aqueous [B(C6H5O2)(OH)2] (trigonal planar, singlet, ligand bound by 1 phenolic O, protonated at phenolic O; ligand, in any protonation state: catecholate) was studied in ωB97M-V/SMD//B3LYP-D4 with 12 explicit outer waters, where its total intrinsic atomic orbital charge on the outer waters equals 0.11 e.

As at the N position neighboring the N vacancy in hexagonal gallium nitride (in the q = -1 charge state) was studied in DFT (r2SCAN) (remark: such values missed their lab check, which had only other elements), where its initial-state Ga 2p binding-energy shift from the perfect crystal (one atom 1.4 Å from the defect's centre) equals -0.35 eV, its initial-state Ga 2p binding-energy shift from the perfect crystal (mean over 2 atoms 2.3 Å from the defect's centre) equals -0.41 eV, its initial-state Ga 2p binding-energy shift from the perfect crystal (one atom 2.5 Å from the defect's centre) equals -0.30 eV, its initial-state Ga 2p binding-energy shift from the perfect crystal (one atom 3.2 Å from the defect's centre) equals -0.34 eV and its initial-state Ga 2p binding-energy shift from the perfect crystal (mean over 2 atoms 3.4 Å from the defect's centre) equals -0.17 eV.

the reaction Mo((CH3)3CN)2(N(CH3)2)2* → Mo((CH3)3CN)2(N(CH3)2)* + N(CH3)2* on Mo(111) was studied in optB88-vdW//rev-vdW-DF2 (remark: the same calculation in rev-vdW-DF2 missed its lab check), where its activation barrier from the adsorbed reactant equals 0.11 eV and its energy of the transition state relative to the gas-phase reactant equals -4.57 eV.

Within r²SCAN+rVV10, the band of the wag of CH2 bonded to two C (one mode per cell) at the reacting site after the step O-H* + Si(nPr)(OMe)3 → O-Si(nPr)(OMe)2* + MeOH on SiO₂ (amorphous, surface OH: 4.1 nm⁻²) (cell covering 1.5 square nanometres) (remark: not checked against measurements; one small patch, and a learned potential made the glass; the product may have lower forms) is found to have an infrared intensity (per cell, field normal to the surface) of 3.2 km/mol.

Within harmonic transition-state theory on rev-vdW-DF2, the reaction TiCp2* + H* → Ti(Cp)* + CpH* on Al-terminated Al3Ti(110) (remark: this method missed its lab check on barriers; a bond is so stretched that an adsorbate may be little more than its pieces; a lower path, on which other bonds change too, may exist; the barrier may be far too high, as the path may not begin at the reactant's lowest pose; the path may not begin at the reactant's pose; DFT didn't follow the whole path) is found to have a log10 of the forward rate constant in s⁻¹ (200 °C, per site at unit coverages) of 3.5, a log10 of the forward rate constant in s⁻¹ (300 °C, per site at unit coverages) of 5.1 and a log10 of the forward rate constant in s⁻¹ (400 °C, per site at unit coverages) of 6.2.

Within scalar-relativistic Hartree-Fock, the H–C pair (neutral atoms, isolated) (zero of energy at infinitely separated atoms, lowest electronic state obtained) (remark: not checked against measurements) is found to have an interaction energy (0.6 Å apart) of 9.831 eV, an interaction energy (0.7 Å apart) of 3.267 eV, an interaction energy (0.8 Å apart) of -0.185 eV and an interaction energy (0.9 Å apart) of -1.877 eV.

Au substituting for Ir at the (111) coherent twin boundary in iridium (space group No. 225) was studied in DFT (r2SCAN) (remark: this method missed its lab check), where its change in the fault energy per 1% of sites (estimated for a dilute random solution) equals -0.6 mJ/m².

Within rev-vdW-DF2, the reaction Ni(EtCp)2* → Ni(EtCp)* + (EtCp)* on Si-terminated NiSi2(111) (remark: this method missed its lab check; the path may rise further; only an estimate, as no saddle converged) is found to have an activation barrier from the adsorbed reactant of 0.80 eV and an energy of the transition state relative to the gas-phase reactant of -0.76 eV.